At the scalar-relativistic PBE0 level, an isolated system of one neutral sulfur atom and one neutral molybdenum atom (ΔE = E_pair − ΣE_atom, lowest electronic state identified) (remark: not checked against measurements) shows an interaction energy at a separation of 1.1 Å of 69.00 eV, an interaction energy at a separation of 1.2 Å of 43.64 eV, an interaction energy at a separation of 1.3 Å of 26.84 eV, an interaction energy at a separation of 1.4 Å of 15.45 eV, an interaction energy at a separation of 1.5 Å of 8.051 eV and an interaction energy at a separation of 1.6 Å of 3.291 eV.